the dissociation of adsorbed SiHCl₃ into adsorbed SiCl₃ and H on Co/Si-terminated CoSi(100) with 20.5 preadsorbed Co atoms per nm² (slab cell with a surface area of 1.17 nm²) was studied in rev-vdW-DF2 (remark: this method missed its lab check on clean surfaces' barriers; the path may rise further; only an estimate, as no saddle converged; further bonds break past the saddle), where its apparent activation barrier, referenced to the gas-phase reactant equals -0.36 eV.
(CH₃)₃CNH₂* dissociation into CH₃C(CH₂)(CH₃)NH₂* + H* on the Mo(110) surface at an acac coverage of 2.3 nm⁻² (1.75 nm² cell, acac: acetylacetonate) was studied in optB88-vdW//rev-vdW-DF2 (remark: the same calculation in rev-vdW-DF2 missed its lab check on clean surfaces' barriers; the layer has a lower arrangement that the search missed; any barrier to entering the layer is left out), where its apparent activation barrier, referenced to the gas-phase reactant equals -0.16 eV.
the reaction Ru(cymene)(chd)* → Ru(cymene)* + chd* on Ru(0001) precovered with 3.8 NH per nm² (1.59 nm² cell, chd: 1,3-cyclohexadiene, cymene: p-cymene) was studied in RPBE//rev-vdW-DF2 (remark: the path may rise further; any barrier to entering the layer is left out; only an estimate, as no saddle converged), where its apparent activation barrier, referenced to the gas-phase reactant equals 2.72 eV.
Within RPBE//rev-vdW-DF2, the reaction SiH4* → SiH3* + H* on Si-terminated CoSi2(111) precovered with 2.7 Me-amd per nm² (1.49 nm² cell, Me-amd: N,N'-dimethylacetamidinate) (remark: the layer has a lower arrangement that the search missed; counts from the reactant's rearranged layer) is found to have an apparent activation barrier, referenced to the gas-phase reactant of 1.45 eV.
CH₃OH* → CH₂OH* + H* on Ir(211) with 1.6 hfac ligands per nm² preadsorbed (1.82 nm² cell, hfac: hexafluoroacetylacetonate) was studied in r2SCAN+rVV10//rev-vdW-DF2 (remark: the same calculation in rev-vdW-DF2 missed its lab check on clean surfaces' barriers; any barrier to entering the layer is left out), where its apparent activation barrier, referenced to the gas-phase reactant equals -1.24 eV.
the reaction Pt(CH3)3(Cp)* → Pt(CH2)(CH3)2(Cp)* + H* on Si-terminated PtSi(011) (axes b < a < c) precovered with 5.7 I per nm² (slab cell with a surface area of 1.58 nm²) was studied in r2SCAN+rVV10//rev-vdW-DF2 (remark: the same calculation in rev-vdW-DF2 missed its lab check on clean surfaces' barriers), where its apparent activation barrier, referenced to the gas-phase reactant equals 1.99 eV.
the decomposition of WCl₆* to WCl₅* + Cl* over silicon-terminated tetragonal WSi₂(112) with preadsorbed tungsten (18.5 atoms/nm²) (slab cell with a surface area of 1.24 nm²) was studied in RPBE//rev-vdW-DF2 (remark: the layer is metastable; only an estimate, as no saddle converged), where its apparent activation barrier, referenced to the gas-phase reactant equals -3.96 eV.
the reaction Rh(EtCp)(chd)* → Rh(cyclo[C(CHCH3)CHCHCHCH])(chd)* + H* on Rh(111) precovered with 7.6 CO per nm² (1.57 nm² cell, chd: 1,3-cyclohexadiene) was studied in rev-vdW-DF2 (remark: this method missed its lab check on clean surfaces' barriers; any barrier to entering the layer is left out), where its apparent activation barrier, referenced to the gas-phase reactant equals -1.68 eV.
the reaction Ru(tmm)(CO)3* → Ru(CO)3* + tmm* on Al-terminated RuAl(100) precovered with 5.0 C2H5 per nm² (1.61 nm² cell, tmm: trimethylenemethane) was studied in RPBE//rev-vdW-DF2 (remark: DFT didn't follow the whole path), where its apparent activation barrier, referenced to the gas-phase reactant equals 4.20 eV.
the reaction Ni(EtCp)2* → Ni(EtCp)* + (EtCp)* on Al/Ni-terminated NiAl(110) precovered with 1.8 CH3CH(CH2)CH3 per nm² (slab cell with a surface area of 1.64 nm²) was studied in RPBE//rev-vdW-DF2 (remark: DFT didn't follow the whole path), where its apparent activation barrier, referenced to the gas-phase reactant equals 1.64 eV.
the reaction Si2H6* → 2 SiH3* on Ni/Si-terminated NiSi(010) (axes b < a < c) was studied in rev-vdW-DF2 (remark: this method missed its lab check), where its apparent activation barrier, referenced to the gas-phase reactant equals -1.14 eV.
Within r2SCAN+rVV10//rev-vdW-DF2, the reaction Si3H8* → SiH3SiH2SiH2* + H* on Si-terminated Mo3Si(110) precovered with 17.0 O per nm² (1.35 nm² cell) (remark: the same calculation in rev-vdW-DF2 missed its lab check on clean surfaces' barriers; the layer has a lower arrangement that the search missed; the surface itself rearranges; counts from the reactant's rearranged layer; the top may be too high, as its layer is in a higher form than the reactant's; the search may have missed a lower arrangement of the layer; may include a further rebuilding of the surface; a lower path, on which other bonds change too, may exist) is found to have an apparent activation barrier, referenced to the gas-phase reactant of 0.53 eV.
the elementary step RhF₆* → RhF₅* + F* on the Cl-precovered (7.6 per nm²) Si-terminated RhSi(011) surface of MnP type, axes b < a < c (slab cell with a surface area of 1.58 nm²) was studied in optB88-vdW//rev-vdW-DF2 (remark: the same calculation in rev-vdW-DF2 missed its lab check on clean surfaces' barriers; the layer rearranges into a higher form than its reference, and a lower one may exist; any barrier to entering the layer is left out), where its apparent activation barrier, referenced to the gas-phase reactant equals -4.44 eV.
Within RPBE//rev-vdW-DF2, the reaction AlH2(iPr-amd)* → AlH2* + iPr-amd* on Al/Cu-terminated θ-CuAl2(101) (iPr-amd: N,N'-diisopropylacetamidinate) is found to have an apparent activation barrier, referenced to the gas-phase reactant of 1.37 eV.
the reaction SiCl3OC(CH3)(CHC(CH3)(O))* → SiCl2OC(CH3)(CHC(CH3)(O))* + Cl* on Sc/Si-terminated ScSi(010) (axes c < a < b) was studied in rev-vdW-DF2 (remark: this method missed its lab check; it probably has a faster way to split), where its apparent activation barrier, referenced to the gas-phase reactant equals -3.27 eV.
the reaction Sc(MeCp)3* → Sc(MeCp)2* + (MeCp)* on Al/Sc-terminated Al3Sc(111) precovered with 3.4 C2H5 per nm² (slab cell with a surface area of 2.03 nm²) was studied in RPBE//rev-vdW-DF2 (remark: the barrier may be too high, as the path starts above the reactants' lowest state; only an estimate, as no saddle converged), where its apparent activation barrier, referenced to the gas-phase reactant equals 3.48 eV.
Within rev-vdW-DF2, the reaction Ni(CH2CHCH2)2* → Ni(CH2CHCH2)(CH2CCH2)* + H* on Ni-terminated δ-Ni2Si(100) (axes b < a < c) precovered with 22.9 Ni per nm² (1.05 nm² cell) (remark: this method missed its lab check on clean surfaces' barriers; the program warned about an electronic state; only an estimate, as no saddle converged) is found to have an apparent activation barrier, referenced to the gas-phase reactant of -2.70 eV.
Within r2SCAN+rVV10//rev-vdW-DF2, the reaction AlH3(N(CH3)3)* → AlH2(N(CH3)3)* + H* on Al/Rh-terminated RhAl(110) precovered with 15.8 Al per nm² (slab cell with a surface area of 1.01 nm²) (remark: the same calculation in rev-vdW-DF2 missed its lab check on clean surfaces' barriers; the barrier may be too high, as the path starts above the reactants' lowest state; the surface itself rearranges) is found to have an apparent activation barrier, referenced to the gas-phase reactant of -0.65 eV and a transition-state energy relative to that on the clean surface, both referenced to the gas phase of 2.90 eV.
Within RPBE//rev-vdW-DF2, the reaction TiCpCl3* → Ti(cyclo[CCHCHCHCH])Cl3* + H* on Si-terminated C54-TiSi2(111) precovered with 3.3 (Cp) per nm² (slab cell with a surface area of 1.82 nm²) (remark: a lower path may have been missed) is found to have an apparent activation barrier, referenced to the gas-phase reactant of 3.38 eV.